First-principles data

gaseous Hf(N(SiH3)2)(N(CH3)2)3 / ωB97X-D3(BJ) / μ_tot 2.37 D
a free-standing (001) film of 6 cation layers cut from anatase (I41/amd) TiO2, 2×2 cell, with 6 H2O taken up on each face per 57 Å² cell / r2SCAN+rVV10 (remark: not checked against measurements; some molecules are loosely bound and turn easily; sensitive to the arrangement of H) / average bond length of OH bonded to 2 cations on the surface with the higher vacuum level 2.05 Å / mean net charge per OH from Bader analysis (bound to 2 cations, higher-vacuum-level face) -0.63 e / mean Bader charge of H2O bound to no cations (at the face with the higher vacuum level) 0.01 e / avg. bond length of H2O bound to 1 cation (higher-E_vac face) 2.13 Å / mean Bader charge on H2O coordinated to 1 cation on the higher-vacuum-level side 0.03 e
gaseous NiFCl⁺, cation of: chlorofluoronickel / ωB97M-V//ωB97X-D3(BJ) (remark: a ground state's spin is unsure) / 2S+1 (ground state) 4
nitrogen incorporated in place of oxygen in an amorphous Ga-Zn-O network (Ga-to-Zn ratio of 1 to 5), averaged over sites / DFT-HSE06 (remark: a learned potential made the glass; not checked against measurements, and a related check on crystals missed; a single hole may be bound too weakly) / effective U of the defect 0.30 eV
a-InGaZnO4, O atom (bonded to 1 In and 3 Zn; 3.11 Å from the defect) at interstitial H (charge -1; as a hydroxyl; nearest metals Zn at 2.5 Å, Ga at 2.6 Å, Ga at 2.6 Å, Zn at 2.7 Å and In at 3.0 Å) / DFT-r2SCAN (remark: such values missed their lab check; a learned potential made the glass; it may ionize in a larger cell; metals trap two of the electrons, and in HSE06 such forms are almost never as stable as charge +1; includes a lasting rearrangement of the glass) / C_Q(¹⁷O) 1.15 MHz / electric-field-gradient (EFG) asymmetry η 0.85
gas-phase fragmentation of the IrBr2⁻ anion to Br⁻ and neutral IrBr / ωB97M-V//ωB97X-D3(BJ) (remark: not checked against measurements) / reaction energy for dissociation at 0 K 3.22 eV
antipolar orthorhombic ZrO2 (Pbca) with 3.12 cat.% Gd, 3.12 cat.% Ga and charge-compensating oxygen vacancies (1.56% of O sites), relaxed lattice parameters and positions (zero stress), one Zr30GdGaO63 SQS, no configurational averaging / DFT (LDA) (remark: not checked against measurements) / shortest cell edge in the pseudocubic setting 4.996 Å / intermediate pseudocubic lattice parameter 5.044 Å / max(a_pc, b_pc, c_pc) 5.206 Å
amorphous In-Ga-Zn-O (In:Ga:Zn = 1:3:6), Zn atom (bonded to 4 O; to 5 O without the defect; 2.38 Å from the defect) at an O vacancy holding two H (charge +2; as one H on metal and a hydroxyl; the missing O was bonded to 1 Ga and 3 Zn; nearest metals Ga at 1.7 Å, Zn at 2.0 Å, Zn at 2.1 Å, Zn at 2.4 Å and Ga at 3.3 Å) / DFT-r2SCAN (remark: not checked against measurements; a learned potential made the glass; includes a lasting rearrangement of the glass; without the cell's charged background, about 0.2 eV higher per unit of positive charge; with the core hole its sign may differ) / initial-state Zn 1s core-level binding energy shift relative to the Zn average in the defect-free film 0.60 eV / change in the atom's initial-state Zn 1s binding energy on introducing the defect 0.22 eV